Simulation summary

crystal, symmetry, theory, remark, E_form [eV/atom]
SrK₄Se₂F₂, "P4/mmm, #123", PBE+D3(BJ), -, -1.72
PtRuMn₂P₂, "Pmn2₁, #31", PBEsol, -, -0.48
WHfO₄, "P4/mmm, #123", AM05, -, -2.36
RhCuAs, "P6̄2m, #189", r²SCAN, -, -0.21
NbTiGe₂Si₂, "F222, #22", PET-OMAD-S (machine-learned potential), -, -0.56
SnPbCu₂S₅, "P3m1, #156", vdW-DF-cx, -, -0.34
Cr₄ZrN₅, "I4/mmm, #139", LDA, -, -0.87
HfZrI8, P2, SevenNet-0+D3(BJ) (machine-learned potential), -, -1.27
VCuTl₂O₄, "P2₁, #4", PBE+U, -, -1.59
In5GaSbBi5, Pmm2, r2SCAN+D3(BJ), doubtful: it includes the strain energy of another functional's geometry, 0.02
SnWSi, "Cmcm, #63", LDA, -, 0.12
Au₂MnBa, "P4/mmm, #123", PBE, doubtful: it includes the strain energy of another functional's geometry, -0.19
Zr₂Pb₂N₃Cl₃, "Pmm2, #25", PET-MAD-S 1.6 (machine-learned potential), doubtful: it relaxed to a cell whose proportions differ from the given one's by over 8%, -0.83
Hf₂GeO₆, "P3̄m1, #164", r²SCAN, doubtful: it includes the strain energy of another functional's geometry, -2.90
CuNaCl₂, "P4/mmm, #123", PBE, -, -0.99
Ru4SiGe, P-6m2, PBE, -, -0.02